Calculated properties

compound, space group, measured, method, result
Sn2(OH)Cl2F3, C2/m, -, r2SCAN+rVV10, crystal density 4.00 g/cm³; decomposition energy (negative if stable) 11 meV atom⁻¹; E_coh 3.83 eV/atom
Li2Ni2InO5, C2/m, -, r²SCAN, enthalpy of formation -1.58 eV/atom
Fe11Ti(PO4)8, P1, -, r2SCAN+U, total magnetic moment per atom 0.04 μB/atom
Fe7AlB6, P-1, -, r²SCAN, theoretical bandgap energy 0.00 eV
Ni8Si, I4/mmm, -, r²SCAN, transport spin polarization (negative if minority spins dominate) 36 %; lowest intraband plasma frequency over all polarization directions 5.36 eV; ω_p (maximum over directions) 5.58 eV; ρ × λ 7.4 10⁻¹⁶ Ω m²; ρ × λ (best axis) 6.8 10⁻¹⁶ Ω m²; highest ρλ among the transport axes 7.7 10⁻¹⁶ Ω m²
MgBe2(PO4)2, P-3, -, r²SCAN, enthalpy of formation -2.78 eV/atom
SrGd7Sc8HO15, Cm, -, HSE06, enthalpy of formation -2.77 eV/atom
(COS)3(CO2)14, P1, -, r2SCAN+rVV10, volume per atom 15.2 Å³ per atom
ZnAl2As2Te, Cc, -, "HSE06 with spin-orbit coupling where it matters, averaged at 300 K, over all directions", avg. m_h* at the HSE06 level 0.52 mₑ
Nd2MgHfO6, P21/c, -, "r2SCAN, of the electrons alone, at long wavelengths", refractive index anisotropy (Δn) 0.059; n 2.054
Ge2WO2F6, Pc, -, "derived from HSE06, and from the study of self-trapping (r2SCAN+rVV10, with the carrier's self-interaction removed), with any spin-orbit correction", theoretical separation of the self-trapped hole level from the CBM (any SOC correction included in the gap) 1.13 eV
Hf5Si3, Pnma, "Hf5Si3 (Mn5Si3 type, P63/mcm): density = 10.83 g/cm³", r²SCAN, crystal density 10.86 g/cm³; decomposition energy (negative if stable) 87 meV atom⁻¹; E_coh 6.46 eV/atom; density of states at the Fermi level 0.40 per eV per atom